We ran r²SCAN+rVV10 on the band of the Ge-H stretch of GeH3 bonded to Si (the lower in wavenumber of 2 such; one mode per cell) at the reacting site after the step GeH4(g) → GeH3* + H* (at the two atoms of one dimer (bare Si and bare Sn)) on clean Si(001)-2×1 (2.4 nm² cell) (remark: the product may have lower forms) and found that its harmonic normal-mode frequency is 2100 cm⁻¹, its anharmonic wavenumber estimated from a Morse potential is 2016 cm⁻¹ and its harmonic wavenumber with deuterium substituted for hydrogen is 1491 cm⁻¹. We ran r²SCAN+rVV10 on the band of the bend of NH bonded to Hf and Si (one mode per cell) at the reacting site after the step N-Hf(NH2)(NEtMe)2* + NH3 → N-Hf(NH2)2(NEtMe)* + HNEtMe (earlier: Hf(NEtMe)4 binds at N-H and loses NEtMe as HNEtMe, then NH3 replaces the grafted group's NEtMe with NH2, releasing HNEtMe) on β-Si₃N₄(0001) with NH₂ and NH coverages of 6.0 and 6.0 nm⁻² (cell area 1.5 nm²) (remark: such values missed their lab check in r2SCAN+rVV10; the product may have lower forms) and found that its harmonic normal-mode frequency is 988 cm⁻¹. When the band of the antisymmetric Si-O stretch of O bonded to two Si (one mode per cell) at the reacting site after the step O-H* + SiMe3(NMe2) → O-SiMe3* + HNMe2 on SiO₂(101) (α-cristobalite, 4.9 single silanols/nm²) (cell area 1.6 nm²) is calculated with HSE06-D3(BJ) (remark: such values missed their lab check in r2SCAN+rVV10; the product may have lower forms), the harmonic normal-mode frequency is 1106 cm⁻¹. We ran r²SCAN+rVV10 on the band of the C-C stretch of CH2 bonded to C and Si (mixed with the rock of CH3 bonded to C; wag of CH2 bonded to C and Si; the higher in wavenumber of 2 such; one mode per cell) at the reacting site after the step O-H* + Si(nPr)Cl3 → O-Si(nPr)Cl2* + HCl on hydroxylated m-HfO₂(1̄11) (2.3 terminal OH and 2.3 μ-OH per nm²) (cell area 1.3 nm²) (remark: such values missed their lab check in r2SCAN+rVV10; the product may have lower forms) and found that its harmonic normal-mode frequency is 1080 cm⁻¹. When the band of the rock of CH3 bonded to Al (2 modes per cell) at the reacting site after the step O-H* + O-AlMe2* → (O)2AlMe* + CH4 (earlier: AlMe3 monomer binds at O-H and loses Me as CH4) on amorphous InGaZnO4 with 6.9 OH per nm² (1.2 nm² cell) is calculated with r²SCAN+rVV10 (remark: such values missed their lab check in r2SCAN+rVV10; one small patch, and a learned potential made the glass; noisy force constants; the product may have lower forms), the intensity-weighted band center in the harmonic approximation is 683 cm⁻¹. We ran rev-vdW-DF2 on the band of the Mo-C stretch of CH3 bonded to Mo and Si (mixed with the skeletal bend at Si bonded to three C and three Mo; one mode per cell) at the reacting site before the step F* + SiMe3* → SiMe3F (earlier: SiMe3F dissociates at its bond to F) on pristine Mo(110) (cell area 1.1 nm²) (remark: such values missed their lab check in r2SCAN+rVV10) and found that its harmonic normal-mode frequency is 326 cm⁻¹.